RPBE gives the (11-20) surface of GaMnDy [#189] a RPBE-calculated hydrogen adsorption energy ΔE_H* of -0.85 eV. RPBE predicts that Sn3Ni4Sb [#25] has a RPBE-calculated hydrogen adsorption energy ΔE_H* of -0.42 eV. RPBE predicts that the (001) surface of Ta4Ti9NaNS25 [#1] (slab: large) (remark: relaxed again to a c axis 12% longer than its try's) has a RPBE-calculated hydrogen adsorption energy ΔE_H* of -0.34 eV, a RPBE-calculated adsorption energy E_ads for OH of 1.12 eV and a RPBE-calculated ΔE_ads(H) − ΔE_ads(OH) of -1.46 eV. RPBE predicts that the (10-10) surface of Na3PtAg2Sn3 [P-62m] (slab: large) (remark: relaxed again to a volume 8% larger than its try's) has a RPBE-calculated hydrogen adsorption energy ΔE_H* of 0.05 eV, a RPBE-calculated adsorption energy E_ads for CH3 of 1.01 eV and a RPBE-calculated ΔE_ads(H) − ΔE_ads(CH3) of -0.95 eV. RPBE gives the (10-10) surface of Fe5Mn3TaHf3 [#156] a RPBE-calculated hydrogen adsorption energy ΔE_H* of -0.84 eV. RPBE predicts that the (001) surface of Sn2Ni3Si2 [#11] (slab: large) has a RPBE-calculated hydrogen adsorption energy ΔE_H* of 0.30 eV. RPBE predicts that the (101) surface of Mn13Si3 [#99] has a RPBE-calculated hydrogen adsorption energy ΔE_H* of -0.91 eV, a RPBE-calculated nitrogen adsorption energy ΔE_N* of -1.07 eV and a ΔE_H* − ΔE_N* (RPBE) of 0.16 eV. RPBE gives ZnTi2N [#63] (slab: large) a RPBE-calculated hydrogen adsorption energy ΔE_H* of -0.47 eV. RPBE predicts that the (010) surface of GaNiCo5Fe3Si2 [#31] has a RPBE-calculated hydrogen adsorption energy ΔE_H* of -0.58 eV, a RPBE-calculated adsorption energy E_ads for OH of -0.11 eV and a RPBE-calculated ΔE_ads(H) − ΔE_ads(OH) of -0.47 eV. RPBE gives the (011) surface of MnP-type PdSi [Pnma] a RPBE-calculated hydrogen adsorption energy ΔE_H* of -0.50 eV. RPBE predicts that the (001) surface of GaZnNi8Mg18Sb8Te12 [#6] has a RPBE-calculated hydrogen adsorption energy ΔE_H* of -0.21 eV. RPBE predicts that the (001) surface of MnAl [P4/nmm] (slab: large) (remark: relaxed again into space group Pmmn) has a RPBE-calculated hydrogen adsorption energy ΔE_H* of -0.10 eV, a RPBE-calculated nitrogen adsorption energy ΔE_N* of -0.21 eV and a ΔE_H* − ΔE_N* (RPBE) of 0.11 eV. RPBE gives the (10-10) surface of Mo5N3 [P63/mmc] (slab: large) a RPBE-calculated hydrogen adsorption energy ΔE_H* of -0.88 eV, a RPBE-calculated nitrogen adsorption energy ΔE_N* of -1.86 eV and a ΔE_H* − ΔE_N* (RPBE) of 0.97 eV. RPBE predicts that the (001) surface of Au6Pd17Ti3Mg2 [#123] has a RPBE-calculated hydrogen adsorption energy ΔE_H* of -0.30 eV, a RPBE-calculated adsorption energy E_ads for OH of 0.64 eV and a RPBE-calculated ΔE_ads(H) − ΔE_ads(OH) of -0.94 eV. RPBE gives the (001) surface of Zr3CN2 [#139] (slab: large) a RPBE-calculated hydrogen adsorption energy ΔE_H* of 0.40 eV. RPBE predicts that the (010) surface of Cu2Fe13Si4 [#65] has a RPBE-calculated hydrogen adsorption energy ΔE_H* of -0.26 eV, a RPBE-calculated adsorption energy E_ads for CH3 of 0.30 eV and a RPBE-calculated ΔE_ads(H) − ΔE_ads(CH3) of -0.56 eV.